{"compound": "(0 1 0) AuLa4Br5 surface", "space_group": "C2/m, no. 12", "system": "4.1 Å thick film", "method": "vdW-DF2", "remark": "doubtful: it includes the strain energy of another functional's geometry", "surface energy [J/m2]": 0.6}
{"compound": "A15 PtCr3", "system": "Sn_Pt center, Sn doping level: 12.5%", "method": "r²SCAN+SOC", "density of states within about 0.4 eV of the Fermi level [states/eV per atom]": 1.194}
{"compound": "Al4CuAg2", "space_group": "Cm, no. 8", "method": "EAM (force field)", "remark": "doubtful: it relaxed to a cell whose proportions differ from the given one's by over 8%", "volume [Å³/atom]": 16}
{"compound": "ZrO2", "space_group": "P42/nmc, no. 137", "system": "Sn_Zr center, 1-in-16 replacement", "method": "DFT-r2SCAN", "lattice constant a [Å]": 3.603, "lattice constant c [Å]": 5.246, "mean distance from the doped site to its 4 nearest neighbours [Å]": 2.019, "change in volume per atom [%]": 0.436}
{"compound": "Ca6TiO8", "space_group": "Fm-3m", "system": "N substituting for O (5-fold site), 12.5% N", "method": "B3LYP", "remark": "doubtful: the cells may be in different spin or electronic states, so their differences needn't come from the stated change", "theoretical widest gap near the Fermi level [eV]": 1.887, "theoretical gap between filled and empty levels [eV]": 1.887, "largest spin moment on one atom [μB]": 0.516}
{"compound": "SbSeCl", "space_group": "C2/m", "system": "sheet, 1 layer", "method": "HISS", "electron affinity [eV]": 4.7}
{"compound": "WAl", "system": "(001) film, about 12 Å thick ({100} on the underlying cubic axes)", "method": "optB86b-vdW", "theoretical band gap [eV]": 0.0}
{"compound": "rock-salt SrS", "space_group": "Fm-3m", "method": "PET-MAD-S 1.6 (machine-learned potential)", "shear modulus (Hill average) [GPa]": 35.32, "Young's modulus (Hill average) [GPa]": 86.80, "elastic constant C11 [GPa]": 119.2, "elastic constant C12 [GPa]": 20.40, "elastic constant C44 [GPa]": 28.15, "Poisson's ratio (Hill average)": 0.229}
{"compound": "β-TeI", "system": "2D form, 1-layer", "method": "r²SCAN+D3(BJ)", "electron affinity [eV]": 4.7}
{"compound": "Pd2PtCo3", "system": "(100)-cut slab, thickness t ≈ 11 Å (ordered-cell indices), Cu substitution at the outermost Pd sites", "method": "HISS", "density of states within about 0.2 eV of the Fermi level [states/eV per atom]": 0.247, "spin polarisation near the Fermi level [%]": -15.53, "largest spin moment on one atom [μB]": 2.390}
{"compound": "Cr5NiS8", "space_group": "P-1", "system": "(100) surface, 10.1 Å film", "method": "DFT-HSE06", "remark": "not the ground state", "net moment [μB/atom]": 0.9}
{"compound": "ZrGeO4", "space_group": "P21/c", "system": "(010) surface, 4.7 Å film", "method": "DFT-HSE06", "ionization energy [eV]": 8.6}
{"compound": "(0 0 1) Co4ZrP2 surface", "space_group": "P42/mnm, no. 136", "system": "7.0 Å thick film", "method": "DFT-PBEsol", "surface energy [J/m2]": 2.7}
{"compound": "CoMoGe4", "space_group": "Pmc21, no. 26", "system": "neutral Mo_i center, 24-atom simulation cell, with respect to the elemental phases", "method": "DFT-HSE06", "remark": "doubtful: it includes the strain energy of another functional's geometry", "defect formation energy [eV]": 2.8}
{"compound": "Lu2CCl2", "space_group": "R-3m, no. 166", "system": "2D form, 1-layer", "method": "rev-vdW-DF2", "hole mass (harmonic mean over directions) [m_e]": 0.728}
{"compound": "(1 1 0) ordered Ga0.5In0.5As surface", "space_group": "Pmc21, no. 26", "system": "3.6 Å thick film", "method": "DFT-PBEsol", "theoretical band gap [eV]": 1.5, "lab value": "Ga0.5In0.5As (alloy, F-43m): band gap 0.72 eV (polycrystal, 300 K, direct, n = 5e16 to 2.5e18 cm-3, photoconductivity)"}